Simulation summary

compound; space group; theory; result
Pb2CoPaS5; Cmc21; r2SCAN meta-GGA; "energy above hull 10 meV/atom; cohesive energy 4.55 eV/atom; density 6.70 g/cm³; formation energy with spin-orbit coupling -0.996 eV/atom"
Hf2Ni3P3; Pnma; r2SCAN meta-GGA; "mean Bader charge (Hf) 1.81 e; mean Bader charge (Ni) -0.07 e; mean Bader charge (P) -1.13 e"
hexagonal Mn3VS8; #186; r2SCAN meta-GGA; "field gradient Vzz (Mn) -0.62 ×10²¹ V/m²; field gradient's asymmetry (Mn) 0.60; quadrupole coupling size (Mn) 4.91 MHz; highest NQR line (Mn) 1.39 MHz; field gradient Vzz (V) 1.88 ×10²¹ V/m²; field gradient's asymmetry (V) 0.00"
trigonal Cs3TlMn2Cl8; #164; r2SCAN+U+rVV10; "electron mass (in the ab plane) 2.8 m_e; electron mass (along c) 15 m_e"
monoclinic RbPb2NpI8; #10; r2SCAN+U; site moments (Np) 3.87 μB
trigonal GdY2N3; #164; HSE06 hybrid DFT; theoretical band gap 0.7 eV
FeI2Cl2; Cmmm; r2SCAN+U+rVV10; magnetic moment 0.0 μB per atom
BaPdPtGa5; Imm2; r2SCAN meta-GGA; formation energy -0.6 eV per atom